Calculated properties

Q: What does anisotropic Eliashberg theory in PBEsol give for InSb4Te7 (P-3m1)?
A: The critical temperature within the anisotropic Migdal–Eliashberg formalism is 1.4 K.

Task: estimate the anisotropic Eliashberg theory in PBEsol result for Sc4TiN5 (I4/mmm).
Answer: critical temperature within the anisotropic Migdal–Eliashberg formalism 8.1 K